Cu2NiTi (Pmmn) by r2SCAN → crystal density 7.96 g/cm³, signed distance to the hull of all other phases (positive above) 11 meV/atom, crystal binding energy relative to isolated atoms 4.50 eV/atom, total DOS at the Fermi energy 0.63 per eV per atom
Mo9Ta4Sb2As2 (C2/m), nonmagnetic calculation by r2SCAN → crystal density 11.19 g/cm³, crystal binding energy relative to isolated atoms 5.61 eV/atom, total DOS at the Fermi energy 0.536 per eV per atom
barium chromate (I41/a) by r2SCAN → crystal density 4.48 g/cm³, signed distance to the hull of all other phases (positive above) 27 meV/atom, crystal binding energy relative to isolated atoms 5.37 eV/atom [experiment: BaCrO4 (hashemite, Pnma): density = 4.5 g/cm³]
Sn3Pt2RhSr3 (P-62m) by r2SCAN → crystal density 8.58 g/cm³, signed distance to the hull of all other phases (positive above) 34 meV/atom, crystal binding energy relative to isolated atoms 4.36 eV/atom, total DOS at the Fermi energy 0.33 per eV per atom
Ga3Al2O10As (C2/m) by r²SCAN+rVV10 → crystal density 4.82 g/cm³, signed distance to the hull of all other phases (positive above) 40 meV/atom, crystal binding energy relative to isolated atoms 5.34 eV/atom
HgPd3 (I4/mmm) by r2SCAN → crystal density 13.39 g/cm³, signed distance to the hull of all other phases (positive above) 9 meV/atom, crystal binding energy relative to isolated atoms 3.35 eV/atom, total DOS at the Fermi energy 0.99 per eV per atom
CoY2La (Pnma) by r2SCAN → crystal density 5.70 g/cm³, signed distance to the hull of all other phases (positive above) 13 meV/atom, crystal binding energy relative to isolated atoms 4.27 eV/atom, total DOS at the Fermi energy 0.72 per eV per atom
Pt5In3 (R3m) by r2SCAN → crystal density 14.60 g/cm³, signed distance to the hull of all other phases (positive above) 34 meV/atom, crystal binding energy relative to isolated atoms 4.97 eV/atom, total DOS at the Fermi energy 0.32 per eV per atom
Yb2Ta4C5 (P-3m1) by r2SCAN → crystal density 12.82 g/cm³, signed distance to the hull of all other phases (positive above) 39 meV/atom, crystal binding energy relative to isolated atoms 7.29 eV/atom, total DOS at the Fermi energy 0.59 per eV per atom
Sn7BeCo16Fe8 (Fm-3m) by r2SCAN → crystal density 9.03 g/cm³, signed distance to the hull of all other phases (positive above) 65 meV/atom, crystal binding energy relative to isolated atoms 4.42 eV/atom, total DOS at the Fermi energy 0.17 per eV per atom
ZnNi2Mg2 (I4/mmm) by r2SCAN → crystal density 5.35 g/cm³, signed distance to the hull of all other phases (positive above) 75 meV/atom, crystal binding energy relative to isolated atoms 2.98 eV/atom, total DOS at the Fermi energy 0.49 per eV per atom
Na2CdSe2 (Ibam) by r²SCAN+rVV10 → crystal density 4.12 g/cm³, signed distance to the hull of all other phases (positive above) 39 meV/atom, crystal binding energy relative to isolated atoms 2.84 eV/atom
Pd24Pr4LiK3O32 (Imm2) by r2SCAN → crystal density 7.87 g/cm³, signed distance to the hull of all other phases (positive above) 3 meV/atom
Ba5Ag2As2S (C2/m) by r²SCAN+rVV10 → crystal density 4.86 g/cm³, signed distance to the hull of all other phases (positive above) 170 meV/atom, crystal binding energy relative to isolated atoms 3.76 eV/atom
Ga3Fe20B6 (Fm-3m) by r2SCAN → crystal density 7.48 g/cm³, signed distance to the hull of all other phases (positive above) 53 meV/atom, crystal binding energy relative to isolated atoms 4.94 eV/atom, total DOS at the Fermi energy 0.44 per eV per atom
ScGaAl2O6 (P21/m) by r2SCAN → crystal density 4.14 g/cm³, signed distance to the hull of all other phases (positive above) 34 meV/atom, crystal binding energy relative to isolated atoms 6.20 eV/atom
alpha-alumina by PBEsol → crystal density 3.95 g/cm³, signed distance to the hull of all other phases (positive above) -300 meV/atom [experiment: density = 4 g/cm³ (corundum, ruby)]
AlPt8Pd4Ni (P4/mbm) by r2SCAN → crystal density 16.63 g/cm³, signed distance to the hull of all other phases (positive above) 26 meV/atom, crystal binding energy relative to isolated atoms 5.25 eV/atom, total DOS at the Fermi energy 1.01 per eV per atom
NdCsSe2 (P63/mmc) by r²SCAN+rVV10 → crystal density 5.30 g/cm³, signed distance to the hull of all other phases (positive above) -120 meV/atom
Ti2PSe2 (P63mc) by r2SCAN → crystal density 4.75 g/cm³, signed distance to the hull of all other phases (positive above) 21 meV/atom, crystal binding energy relative to isolated atoms 4.85 eV/atom, total DOS at the Fermi energy 0.52 per eV per atom
MoVCuTeO8 (P-1) by r2SCAN → crystal density 4.41 g/cm³, crystal binding energy relative to isolated atoms 4.99 eV/atom
Cd8K16Te15 (P1) by r²SCAN+rVV10 → crystal density 3.89 g/cm³, signed distance to the hull of all other phases (positive above) 29 meV/atom, crystal binding energy relative to isolated atoms 2.60 eV/atom
CdLa2As2P2 (C222) by r2SCAN → crystal density 5.72 g/cm³, crystal binding energy relative to isolated atoms 4.11 eV/atom, total DOS at the Fermi energy 0.212 per eV per atom
Be31TlPTe31 (Cm) by r2SCAN → crystal density 5.07 g/cm³, signed distance to the hull of all other phases (positive above) 26 meV/atom, crystal binding energy relative to isolated atoms 3.46 eV/atom
ordered Ga0.5Al0.5Te (R3m) by r²SCAN+rVV10 → crystal density 4.76 g/cm³, signed distance to the hull of all other phases (positive above) 1 meV/atom, crystal binding energy relative to isolated atoms 3.38 eV/atom
IrY14Na2O14I19 (P-1) by r2SCAN → crystal density 5.14 g/cm³, crystal binding energy relative to isolated atoms 5.21 eV/atom
rock-salt barium oxide (Fm-3m) by r2SCAN → crystal density 5.98 g/cm³, crystal binding energy relative to isolated atoms 5.20 eV/atom [experiment: density = 6.02 g/cm³ (halite type), cohesive energy = 5.15 eV per atom (from formation heats)]
AuInO2 (P63/mmc) by r2SCAN → crystal density 9.67 g/cm³, crystal binding energy relative to isolated atoms 4.05 eV/atom
GeSiSb2As2 (Pnma) by r2SCAN → crystal density 4.81 g/cm³, signed distance to the hull of all other phases (positive above) 31 meV/atom, crystal binding energy relative to isolated atoms 3.26 eV/atom
Nb8C4Cl7 (P3m1) by r²SCAN+rVV10 → crystal density 5.26 g/cm³, crystal binding energy relative to isolated atoms 6.10 eV/atom, total DOS at the Fermi energy 0.207 per eV per atom
Fe3ScSi2 (P6/mmm) by r2SCAN → crystal density 5.54 g/cm³, signed distance to the hull of all other phases (positive above) 6 meV/atom, crystal binding energy relative to isolated atoms 5.03 eV/atom, total DOS at the Fermi energy 0.17 per eV per atom
Li8Ca2Cu19 (P-3m1) by r²SCAN+rVV10 → crystal density 5.36 g/cm³, crystal binding energy relative to isolated atoms 3.30 eV/atom, total DOS at the Fermi energy 0.335 per eV per atom